RPBE on rescaled r2SCAN geometries predicts that IrSi (Pnma, no. 62) has a bulk electronic density of states at E_F of 0.371 states/(eV atom).

PBEsol + non-self-consistent spin-orbit coupling gives Pt (Fm-3m, no. 225) a bulk electronic density of states at E_F of 1.74 states/(eV atom).

PBEsol + non-self-consistent spin-orbit coupling on rescaled r2SCAN geometries gives WSi2 (I4/mmm) a bulk electronic density of states at E_F of 0.0730 states/(eV atom).

RPBE on rescaled r2SCAN geometries predicts that Os (P63/mmc, no. 194) has a bulk electronic density of states at E_F of 0.629 states/(eV atom).

RPBE on rescaled r2SCAN geometries predicts that RhSi (Pnma, no. 62) has a bulk electronic density of states at E_F of 0.300 states/(eV atom).